PdPbI6 (space group R-3m, No. 166), (0001) biaxial strain, ε = +0.75% | PBEsol+DMFT | largest lasting moment of a d shell in the paramagnet 0.030 μB | largest instantaneous moment of a d shell 0.797 μB | mass enhancement of the quasiparticles 1.006
gallium niobate (space group C2/m, No. 12), +1.5% strain along [100], no Poisson relaxation | SCAN | theoretical band gap 4.0 eV
FeCu3C6N6 (space group P-31m, No. 162) | r²SCAN (remark: doubtful: the cells may be in different spin or electronic states, so their differences needn't come from the stated change) | density of states within about 0.4 eV of the Fermi level 0.366 states/eV per atom | spin polarisation near the Fermi level -69.84 % | largest spin moment on one atom 0.514 μB
N-niobia, (100) biaxial strain, ε = +1.5% | GGA-PBEsol | mean electron mass 0.63 electron masses [observed: unstrained Nb2O5 (phase not stated): electron mass = 3 m_e (density-of-states)]
In6P3AsSb2 (space group P3m1, No. 156) | PET-OMat-S (machine-learned potential) | elastic constant C44 19.63 GPa | Poisson's ratio (Hill average) 0.297 | Vickers hardness (empirical estimate) 3.289 GPa | longitudinal speed of sound in a polycrystal 3.871 km/s | transverse speed of sound in a polycrystal 2.079 km/s | elastic Debye temperature 221.9 K
Pd2AuNiSn4 (space group P-3m1, No. 164) | MACE-MPA-0 (machine-learned potential) | shear modulus (Hill average) 27.82 GPa | Young's modulus (Hill average) 75.41 GPa | elastic constant C11 112.3 GPa | elastic constant C12 80.99 GPa | elastic constant C13 61.89 GPa | elastic constant C33 150.5 GPa
Mn2CoGe (space group F-43m, No. 216), at p = 16 GPa | PBEsol+DMFT | largest lasting moment of a d shell in the paramagnet 2.739 μB | largest instantaneous moment of a d shell 3.070 μB
MgHgPbSnTe4 (space group P2/m, No. 10) | MACE-MPA-0 (machine-learned potential) | volume 31 Å³ per atom